At the PBEsol level, Cd3HgTe4 (P3m1) (-0.5% biaxial strain in the (0001) plane) (remark: doubtful: the gap is so narrow that the bands may be crossed or inverted) shows a theoretical band gap E_g of 0.09 eV. In the lab, Cd0.75Hg0.25Te (alloy, F-43m) shows an optical gap of 1.15 eV (film, electrodeposited as x = 0.72, annealed at 300 C with Hg loss, optical absorption). At the PBEsol level, Co4NbZrSi4 (C2/m) shows a theoretical band gap E_g of 0.00 eV. At the HSE06@PBE level, Sr2ZrHfO6 (P4/mmm) (at 16 GPa) shows a theoretical band gap E_g of 5.50 eV. At the PBEsol level, HgBa2Ca2Pd3O8 (P4/mmm) shows a theoretical band gap E_g of 0.00 eV.